[ωB97M-V//r²SCAN+rVV10] (100) facet of HfF₄, reaction Hf* + 4 F* + 4 Hacac(g) → Hf vacancy + Hf(acac)4(g) + 4 HF(g) at a top Hf atom (originally bonded to 6 F), 1.52 nm² cell (remark: r2SCAN+rVV10 missed its lab check on which materials etch): overall reaction energy per atom removed = 3.24 eV
[RPBE//r²SCAN+rVV10] GaF₃(01-12) surface at its five-coordinated site, reaction Ga* + 3 F* + HCl(g) → Ga vacancy + GaF2Cl(g) + HF(g) at a top Ga atom (originally bonded to 5 F), 2.01 nm² cell (remark: r2SCAN+rVV10 missed its lab check on which materials etch): overall reaction energy per atom removed = 1.89 eV
[rev-vdW-DF2//r²SCAN+rVV10] fluorinated α-Al₂O₃(0001), θ(F) = 10.2 nm⁻², reaction Al* + 3 F* + 3 Si(CH3)3(OCH3)(g) → Al vacancy + Al(OCH3)3(g) + 3 SiF(CH3)3(g) at a top Al atom (originally bonded to 3 F and 3 O), in a rebuilt form of the surface, 1.37 nm² cell (remark: r2SCAN+rVV10 missed its lab check on which materials etch; the starting site has a lower form; the surface has many rebuilt forms, and lower ones may exist): overall reaction energy per atom removed = 4.00 eV
[ωB97M-V//r²SCAN+rVV10] ZrF₄(100) in the β phase, reaction Zr* + 4 F* + Hhfac(g) → Zr vacancy + ZrF3(hfac)(g) + HF(g) at a top Zr atom (originally bonded to 6 F), 1.54 nm² cell (remark: r2SCAN+rVV10 missed its lab check on which materials etch): overall reaction energy per atom removed = 3.37 eV
[ωB97M-V//r²SCAN+rVV10] α-AlF₃(01-12) at its fivefold-coordinated site, reaction Al* + 3 F* + 2 THF(g) → Al vacancy + AlF3(THF)2(g) at a top Al atom (originally bonded to 5 F), 1.92 nm² cell (remark: not checked against measurements): overall reaction energy per atom removed = 2.92 eV
[ωB97M-V//r²SCAN+rVV10] bulk solid ZnF₂ (P42/mnm), etch reaction ZnF2(s) + 2 NH3(g) → ZnF2(NH3)2(g) (remark: only r2SCAN+rVV10 has a lab check's verdict): overall reaction energy per atom removed = 0.99 eV
[rev-vdW-DF2//r²SCAN+rVV10] bulk rhodium (Fm-3m), etch reaction Rh(s) + 3 HCOOH(g) → Rh(HCOO)3(g) + 1.5 H2(g) (remark: only r2SCAN+rVV10 has a lab check's verdict): overall reaction energy per atom removed = 2.25 eV
[ωB97M-V//r²SCAN+rVV10] bulk HfO2 (P21/c), etch reaction HfO2(s) + 4 CF3COOH(g) → Hf(CF3COO)4(g) + 2 H2O(g) (remark: only r2SCAN+rVV10 has a lab check's verdict): overall reaction energy per atom removed = 0.76 eV
[ωB97M-V//r²SCAN+rVV10] fluorinated m-HfO₂(-111), F areal density 18.3 × 10¹⁴ cm⁻², reaction Hf* + 4 F* + 2 CH3COOH(g) → Hf vacancy + HfF2(CH3COO)2(g) + 2 HF(g) at a top Hf atom (originally bonded to already come out onto the surface, 6.3 Å from its site, and has 6 F), in a rebuilt form of the surface, 1.31 nm² cell (remark: r2SCAN+rVV10 missed its lab check on which materials etch; the surface has many rebuilt forms, and lower ones may exist; the surface is metastable, as it has a lower form): overall reaction energy per atom removed = 2.95 eV
[rev-vdW-DF2//r²SCAN+rVV10] fluorinated m-ZrO₂(-111), F areal density 18.0 × 10¹⁴ cm⁻², reaction Zr* + 4 F* + SiCl4(g) → Zr vacancy + ZrF3Cl(g) + SiFCl3(g) at a top Zr atom (originally bonded to already come out onto the surface, 6.4 Å from its site, and has 6 F), in a rebuilt form of the surface, 1.33 nm² cell (remark: r2SCAN+rVV10 missed its lab check on which materials etch; the surface has many rebuilt forms, and lower ones may exist; the surface is metastable, as it has a lower form): overall reaction energy per atom removed = 1.76 eV
[ωB97M-V//r²SCAN+rVV10] fluorinated wurtzite ZnO(10-10) with 11.9 F/nm², reaction Zn* + 2 F* + 2 H(Me2amd)(g) → Zn vacancy + Zn(Me2amd)2(g) + 2 HF(g) (Me2amd = N,N'-dimethylacetamidinate) at a top Zn atom (originally bonded to 4 F and 1 O), 1.34 nm² cell (remark: r2SCAN+rVV10 missed its lab check on which materials etch; the surface is metastable, as it has a lower form): overall reaction energy per atom removed = 2.65 eV
[rev-vdW-DF2//r²SCAN+rVV10] fluorinated rutile SnO₂(110) surface with F coverage of 9.3 nm⁻², reaction Sn* + 4 F* + 2 HCl(g) → Sn vacancy + SnF2Cl2(g) + 2 HF(g) at a top Sn atom (originally bonded to 5 O and 1 F), 1.29 nm² cell (remark: r2SCAN+rVV10 missed its lab check on which materials etch; sensitive to the slab's thickness): overall reaction energy per atom removed = 3.90 eV
[r²SCAN+rVV10] amorphous-phase HfF₄, reaction Hf* + 4 F* + 3 Sn(acac)2(g) → Hf vacancy + HfF(acac)3(g) + 3 SnF(acac)(g) at a top Hf atom (originally bonded to 6 F), 1.39 nm² cell (remark: this method missed its lab check on which materials etch; one site of one small amorphous model): overall reaction energy per atom removed = 2.00 eV
[rev-vdW-DF2//r²SCAN+rVV10] bulk solid InF₃ (R-3c), etch reaction InF3(s) + 2 CO(g) → InF3(CO)2(g) (remark: only r2SCAN+rVV10 has a lab check's verdict): overall reaction energy per atom removed = 2.12 eV
[RPBE//r²SCAN+rVV10] bulk solid CoCl₂ (R-3m), etch reaction CoCl2(s) + CH3CN(g) → CoCl2(CH3CN)(g) (remark: only r2SCAN+rVV10 has a lab check's verdict): overall reaction energy per atom removed = 0.05 eV
[r²SCAN+rVV10] bulk solid LaF₃ (P-3c1), etch reaction LaF3(s) + 3 HCOOH(g) → La(HCOO)3(g) + 3 HF(g): overall reaction energy per atom removed = 4.36 eV